Calculated properties

PBE run on Zn₂STe (P3m1) finished: mean atomic volume = 25 Å^3/atom
PBEsol run on anti-CdCl2-type Cs₂O finished: directional harmonic mean hole mass ⟨1/mh*⟩⁻¹ = 2.311 m_0, VRH shear modulus G = 3.31 GPa, aggregate Young's modulus Y (VRH) = 8.47 GPa, elastic stiffness coefficient c11 = 23.06 GPa, elastic stiffness coefficient c12 = 7.13 GPa
LDA run on SrRh₂P₂ (I4/mmm) finished: density of states within about 0.2 eV of the Fermi energy = 0.573 states/eV per atom
rVV10 run on TaNb₂CN₂ (P-6m2) finished: mean atomic volume = 11 Å^3/atom
PBEsol run on GaAs, [110] axis strained uniaxially by -1.5% finished: bulk modulus B0 = 72 GPa [lab value: unstrained GaAs (zincblende, F-43m): bulk modulus = 74.8 GPa]
r2SCAN run on TaNbMo2 (P2/m) finished: mean atomic volume = 17 Å^3/atom
HSE06@PBE run on GaBPSb (P3m1), [0001] axis strained uniaxially by -1.5% finished: calculated band gap Eg = 1.2 eV
r²SCAN+SOC run on Ti₂VCN₂ (I4mm) finished: density of states within about 0.2 eV of the Fermi energy = 0.449 states/eV per atom